Formula & Symmetry & Theory & Remark & ΔE$_{mix}$ vs. P2/m Li$_2$YSbTe$_4$ and P2/m Li$_2$YSbSe$_4$ [meV per atom] \\
\hline
Li$_2$YSbTe$_2$Se$_2$ & #10 & HSE06 & doubtful: it includes the strain energy of another functional's geometry & 46.02 \\